First-principles data

| Formula | System | Functional | Remark | Segregation energy from a substitutional site in bulk Rh (negative if bound) (most stable site) [eV] |
|---|---|---|---|---|
| Rh Σ5 (001) twist GB (fcc) with Re | areal solute density 1/0.72 nm⁻² | r2SCAN | this method missed its lab check | -0.15 |